First-principles data

trigonal Hg$_2$Zn$_2$S$_3$Se [P3m1] by Stillinger-Weber (force field) -> atomic volume 23.3 Å³ per atom
monoclinic ordered Hf$_{0.5}$Zr$_{0.5}$O$_2$ [P2$_1$], nitrogen on the oxygen site (site 2 of 4), 12.5% N-doped by mBJ -> net spin magnetic moment per cell 1 μ_B, highest spin magnetic moment among all atomic sites 0.566 μ_B